{"compound": "SrMgZn", "space_group": "P4/nmm, no. 129", "method": "r²SCAN", "atomic volume [A^3/atom]": 28.1}
{"compound": "Ta3Rh5", "space_group": "Cmmm, no. 65", "system": "-1.6% biaxial strain parallel to (001)", "method": "GGA-PBEsol", "atomic volume [A^3/atom]": 14.8}
{"compound": "CsSrH2F", "space_group": "P4/mmm, no. 123", "system": "at p = 1.5 GPa", "method": "LDA", "calculated minimum direct band gap [eV]": 2.081}
{"compound": "Na3Sr3AsSb2", "space_group": "P-62m, no. 189", "system": "at p = 4.5 GPa", "method": "vdW-DF2", "remark": "without LO-TO splitting", "maximum zone-center phonon frequency (no LO-TO splitting) [1/cm]": 215}
{"compound": "MoAu5", "space_group": "P2/m, no. 10", "method": "r²SCAN", "atomic volume [A^3/atom]": 17.6}
{"compound": "Cs2PbCl2At2", "space_group": "I4/mmm, no. 139", "system": "at p = 1.5 GPa", "method": "BEEF-vdW", "remark": "without LO-TO splitting", "maximum zone-center phonon frequency (no LO-TO splitting) [1/cm]": 145}
{"compound": "Li2MgCl4", "space_group": "Cmmm, no. 65", "method": "r²SCAN", "static ε_r": 8.8}
{"compound": "ordered Ta0.75Nb0.25", "space_group": "Cmcm, no. 63", "method": "optB86b-vdW", "remark": "doubtful: it includes the strain energy of another functional's geometry", "formation enthalpy [eV/atom]": 0.00}
{"compound": "Hf3Zn", "space_group": "P4/mmm, no. 123", "method": "PET-OMat-S (machine-learned potential)", "lowest optical phonon frequency at Γ (imaginary shown as negative) [1/cm]": 90.26}
{"compound": "Na2LiInBr2Cl4", "space_group": "P1", "method": "r2SCAN+D3(BJ)-ATM", "atomic volume [A^3/atom]": 25.7}
{"compound": "ScAuPb", "space_group": "F-43m, no. 216", "method": "GGA-PBEsol", "formation enthalpy [eV/atom]": -0.59}
{"compound": "ordered RhIn0.2Al0.8", "space_group": "P4/mmm, no. 123", "method": "MACE-MPA-0 (machine-learned potential)", "remark": "without LO-TO splitting", "maximum zone-center phonon frequency (no LO-TO splitting) [1/cm]": 355}